Computed values

According to r²SCAN, ordered Sr0.5Ca0.5La2InN in No. 139 (uniaxial [110] strain of +1.2%) has a lattice parameter along the a axis of 7.291 Å, a c of 10.18 Å, a density ρ of 5.773 g/cm³, a mean nearest-neighbour (NN) spacing of 2.757 Å, a shortest center-to-vertex distance in the Ca coordination polyhedron of 2.473 Å and a longest Ca bond length in the first coordination shell of 2.473 Å.